Calculated properties

According to r2SCAN, NbPt2 (#71) has a root-mean-square displacement of Nb along one axis at 298 K of 0.060 Å and a root-mean-square displacement of Pt along one axis at 298 K of 0.061 Å.

At the r2SCAN level, barium digermanate (#64) shows a frequency ω of the strongest infrared-active mode of 335 cm⁻¹, a maximum IR mode intensity of 571 km/mol, an infrared intensity sum of 5276 km/mol and a highest LO frequency of the IR-active modes of 890 cm⁻¹.